{"compound": "C9H5N", "space_group": "P-1, #2", "method": "r2SCAN+D3(BJ)", "maximum distance from N to its first-shell neighbors [Å]": 1.337}
{"compound": "ordered Ta0.25Nb0.75N", "space_group": "P21/m, #11", "system": "external pressure of 12 GPa", "method": "r2SCAN", "remark": "doubtful: the cell's symmetry or starting geometry may have kept it from a lower structure", "maximum distance from N to its first-shell neighbors [Å]": 2.297, "relative change in volume ΔV/V0 [%]": -3.905}
{"compound": "Zr2Hf3N4", "space_group": "C2/m, #12", "system": "biaxially strained by -1.2% in the (001) plane", "method": "r2SCAN", "maximum distance from N to its first-shell neighbors [Å]": 2.404, "ε⊥ (normal to the (001) plane) [%]": 0.925}
{"compound": "Ti2MoN3", "space_group": "Immm", "system": "at 6 GPa", "method": "r2SCAN", "maximum distance from N to its first-shell neighbors [Å]": 2.188, "relative change in volume ΔV/V0 [%]": -1.830}
{"compound": "In4GaAlN3As3", "space_group": "Cm", "system": "at 5 GPa", "method": "r2SCAN", "maximum distance from N to its first-shell neighbors [Å]": 2.311, "relative change in volume ΔV/V0 [%]": -5.035}
{"compound": "KCNS", "space_group": "Pbcm, #57", "system": "+3% axial strain in the [100] direction", "method": "PBEsol", "maximum distance from N to its first-shell neighbors [Å]": 1.193, "average strain perpendicular to the loading direction [%]": -0.854}
{"compound": "CH3F2NOS", "space_group": "P-1, #2", "system": "biaxially strained by +2% in the (100) plane", "method": "HSE06+D3", "maximum distance from N to its first-shell neighbors [Å]": 1.455, "ε⊥ (normal to the (100) plane) [%]": -1.546}
{"compound": "C6H22Br4N2Sn", "space_group": "P-1", "system": "at 2 GPa", "method": "r2SCAN+D3(BJ)", "maximum distance from N to its first-shell neighbors [Å]": 1.034, "relative change in volume ΔV/V0 [%]": -10.57}
{"compound": "CrNi5C2N2", "space_group": "Cm", "system": "at 1.5 GPa", "method": "r2SCAN", "maximum distance from N to its first-shell neighbors [Å]": 2.059, "relative change in volume ΔV/V0 [%]": -0.610}
{"compound": "InB3N2P2", "space_group": "Pmm2, #25", "system": "biaxially strained by +3% in the (010) plane", "method": "r2SCAN+rVV10", "maximum distance from N to its first-shell neighbors [Å]": 1.745, "ε⊥ (normal to the (010) plane) [%]": -0.650}
{"compound": "ordered W0.25Mo0.75N", "space_group": "C2/m, #12", "system": "-2% axial strain in the [001] direction", "method": "r2SCAN", "maximum distance from N to its first-shell neighbors [Å]": 2.200, "average strain perpendicular to the loading direction [%]": 0.489}
{"compound": "TaMg2N3", "space_group": "C2/c, #15", "system": "-0.75% axial strain in the [010] direction", "method": "HSE06", "maximum distance from N to its first-shell neighbors [Å]": 2.231, "average strain perpendicular to the loading direction [%]": 0.257}
{"compound": "C14H18Ag2Cl4N2", "space_group": "C2/m", "system": "-1.5% biaxial strain in the (001) plane", "method": "HSE06+D3", "maximum distance from N to its first-shell neighbors [Å]": 1.346, "ε⊥ (normal to the (001) plane) [%]": 0.869}
{"compound": "C7H11NO4", "space_group": "P21", "system": "at 4 GPa", "method": "r2SCAN+D3(BJ)", "maximum distance from N to its first-shell neighbors [Å]": 1.463, "relative change in volume ΔV/V0 [%]": -13.01}
{"compound": "In3B3N4P2", "space_group": "Amm2, #38", "system": "external pressure of 10 GPa", "method": "r2SCAN+D3(BJ)", "maximum distance from N to its first-shell neighbors [Å]": 1.578, "relative change in volume ΔV/V0 [%]": -15.81}
{"compound": "C14H14N4O4", "space_group": "P-1, #2", "system": "biaxially strained by +1.5% in the (001) plane", "method": "r2SCAN+D3(BJ)", "maximum distance from N to its first-shell neighbors [Å]": 1.415, "ε⊥ (normal to the (001) plane) [%]": -1.816}
{"compound": "C5H5N3O", "space_group": "P-1", "system": "at 8 GPa", "method": "r2SCAN+D3(BJ)", "maximum distance from N to its first-shell neighbors [Å]": 1.331, "relative change in volume ΔV/V0 [%]": -21.19}
{"compound": "Sc3Ga2InN6", "space_group": "Amm2, #38", "method": "r2SCAN", "maximum distance from N to its first-shell neighbors [Å]": 2.286}
{"compound": "C6H6BrN", "space_group": "P21/m", "method": "r2SCAN+D3(BJ)", "maximum distance from N to its first-shell neighbors [Å]": 1.339}
{"compound": "N", "space_group": "P-1, #2", "system": "external pressure of 3 GPa", "method": "rev-vdW-DF2", "maximum distance from N to its first-shell neighbors [Å]": 1.108, "relative change in volume ΔV/V0 [%]": -28.32}
{"compound": "VNO2F6", "space_group": "Cmmm, #65", "system": "external pressure of 0.5 GPa", "method": "HSE06+D3", "maximum distance from N to its first-shell neighbors [Å]": 1.121, "relative change in volume ΔV/V0 [%]": -2.897}
{"compound": "C20H19NO4", "space_group": "P-1, #2", "method": "rVV10", "maximum distance from N to its first-shell neighbors [Å]": 1.029}
{"compound": "BaMn2NP", "space_group": "Cmcm", "system": "at 5 GPa", "method": "PBEsol", "remark": "not the ground state", "maximum distance from N to its first-shell neighbors [Å]": 1.793, "relative change in volume ΔV/V0 [%]": -3.738}
{"compound": "C16H4Cl4N4", "space_group": "P-1, #2", "system": "biaxially strained by +0.5% in the (001) plane", "method": "r2SCAN+D3(BJ)", "maximum distance from N to its first-shell neighbors [Å]": 1.383, "ε⊥ (normal to the (001) plane) [%]": -0.774}